{"formula": "BaPbZr2O6", "sg": "P4/mmm, #123", "xc": "LAK", "remark": "doubtful: it includes the strain energy of another functional's geometry", "formation enthalpy [eV atom⁻¹]": -3.21}
{"formula": "Rb6ClBr5", "sg": "C2/m, #12", "xc": "DFT (PBEsol)", "formation enthalpy [eV atom⁻¹]": -1.85}
{"formula": "RbSn2Sb3O12", "sg": "R-3, #148", "xc": "MACE-MPA-0 (machine-learned potential)", "formation enthalpy [eV atom⁻¹]": -1.51}
{"formula": "MoSeS", "sg": "P-3m1, #164", "xc": "revTPSS", "remark": "doubtful: it includes the strain energy of another functional's geometry", "formation enthalpy [eV atom⁻¹]": -0.79}
{"formula": "4H-ZnS", "case": "initial structure: P63mc, variant 1", "xc": "DFT (PBEsol)", "formation enthalpy [eV atom⁻¹]": -0.90, "experiment": "ZnS (phase not stated): formation enthalpy = -205.98 kJ/mol (298.15 K)"}
{"formula": "Al2NP", "sg": "P-3m1, #164", "xc": "PW91", "remark": "doubtful: it includes the strain energy of another functional's geometry", "formation enthalpy [eV atom⁻¹]": -0.28}
{"formula": "Na3Bi", "sg": "Fm-3m, #225", "xc": "MS2", "remark": "doubtful: it includes the strain energy of another functional's geometry", "formation enthalpy [eV atom⁻¹]": -0.37, "experiment": "Na3Bi (P63/mmc): formation enthalpy = -190.5 kJ/mol"}
{"formula": "ZrSn2S6", "case": "ultrathin sheet", "xc": "PET-OMAD-S (machine-learned potential)", "formation enthalpy [eV atom⁻¹]": -0.78}
{"formula": "Mg2AuSn", "sg": "F-43m, #216", "xc": "r2SCAN meta-GGA", "formation enthalpy [eV atom⁻¹]": -0.09}
{"formula": "YIn3Ga2N6", "sg": "P3m1, #156", "xc": "MACE-MPA-0 (machine-learned potential)", "formation enthalpy [eV atom⁻¹]": -0.09}
{"formula": "YBaCuCrO5", "sg": "P4mm, #99", "xc": "DFT (PBEsol)", "formation enthalpy [eV atom⁻¹]": -2.37}
{"formula": "AuO2", "sg": "Cmcm, #63", "xc": "DFT-LDA", "formation enthalpy [eV atom⁻¹]": 0.11}
{"formula": "MoCuCo2", "sg": "P4/mmm", "xc": "DFT (PBEsol)", "formation enthalpy [eV atom⁻¹]": 0.16}
{"formula": "ordered InTe0.5Se0.5", "sg": "P3m1, #156", "xc": "r2SCAN meta-GGA", "remark": "doubtful: it includes the strain energy of another functional's geometry", "formation enthalpy [eV atom⁻¹]": -0.56}
{"formula": "HfGeO4", "sg": "Cmmm, #65", "xc": "DFT-LDA", "remark": "doubtful: it includes the strain energy of another functional's geometry", "formation enthalpy [eV atom⁻¹]": -2.92}
{"formula": "MnFePtNi5", "sg": "Immm, #71", "xc": "MACE-MPA-0 (machine-learned potential)", "formation enthalpy [eV atom⁻¹]": -0.16}